First-principles data

Ba2Si (001) surface [Pnma], 14.9-Å-thick slab
functional: DFT (PBEsol)
electron affinity χ: 1.98 eV

Pb4CdTe5, (100)-cut slab, around 8 Å thick, {322} surface in the parent cubic setting, substitutional S on the outermost Te sites
functional: PBEsol+D3(BJ)
electron affinity χ: 4.11 eV

MgCd2Hg2S5 [I-4m2], (100) surface, 6.2 Å film
functional: DFT (PBEsol)
electron affinity χ: 4.38 eV

BeHgS2 (010) surface [Pmn21], 22.9-Å-thick slab
functional: HSE06 hybrid DFT
electron affinity χ: 3.92 eV

Sb2STe2 [R-3m], ultrathin sheet, N = 2 layers
functional: HSE06+D3
electron affinity χ: 4.22 eV

Rb2CdF4 [I4/mmm], (001) surface, 6.9 Å film
functional: LDA+SOC
electron affinity χ: 2.13 eV

PbSe (11-20) surface [P63/mmc], 4.2-Å-thick slab
functional: mTASK
electron affinity χ: 2.54 eV
lab value: PbSe (Fm-3m): electron affinity = 4.2 eV

beta-KBH4 (100) surface, 11.6-Å-thick slab
functional: DFT-LDA
electron affinity χ: 1.39 eV

berndtite (SnS2) [P-3m1], ultrathin sheet, N = 5 layers
functional: PBEsol+D3(BJ)
electron affinity χ: 5.26 eV
lab value: SnS2 (P-3m1): electron affinity = 4.16 eV (single crystal, 300 K, slight surface contamination, possible band bending, XPS and IPES)

ordered CdSe0.5Te0.5 (110) surface [I-42d], 4.4-Å-thick slab
functional: HSE06 hybrid DFT
electron affinity χ: 3.33 eV

ordered W0.6Mo0.4S1.2Se0.8 [Cm], ultrathin sheet, 1 monolayer
functional: HSE06+D3(BJ)
electron affinity χ: 3.79 eV

NaCrSe2 (11-20) surface [R3m], 9.3-Å-thick slab
functional: rMS-RPBEl
electron affinity χ: 3.93 eV